DFT results

Crystal  Theory  Remark  std. dev. of the charge-state transition level ε(0/-2) over sites [eV]  std. dev. among sites of the 0/-2 transition energy level w.r.t. the VBM [eV]
O interstitial in amorphous InGaZnO4  DD-PBE0  a learned potential made the glass; not checked against measurements, and a related check on crystals missed  0.21  0.25